DFT results

crystal	symmetry	theory	remark	total magnetic moment per atom [μB per atom]
tetragonal PrNi₂Bi₂	P4/nmm	r2SCAN	4f moments left out	0.00
trigonal HgBiAs	P3m1	r2SCAN	-	0.00
Mg15HgGe8Si8N32	P1	r2SCANh	-	0.00
triclinic AuHf₇O₁₆	P1	r2SCAN	-	0.12